Simulation summary

AlGeS (Cmcm) by r²SCAN -> total magnetic moment per atom 0.0 μB per atom
orthorhombic AsCuNa2 (Cmcm) by r2SCAN+rVV10 -> total magnetic moment per atom 0.0 μB per atom
monoclinic AsCrO5Zn (C2/c) by r2SCAN+U -> total magnetic moment per atom 0.0 μB per atom
MgZr6O12 (R-3) by r²SCAN -> total magnetic moment per atom 0.1 μB per atom
SbI (C2/m) by optB86b-vdW -> total magnetic moment per atom 0.0 μB per atom
cubic Cr4GeSe8 (F-43m) by r²SCAN (remark: the magnetic order is undecided) -> total magnetic moment per atom 0.0 μB per atom
cubic ErGa3Ru (Pm-3m) by r²SCAN (remark: 4f moments left out) -> total magnetic moment per atom 0.0 μB per atom
tetragonal BaLi2Te2 (I4/mmm) by r²SCAN -> total magnetic moment per atom 0.0 μB per atom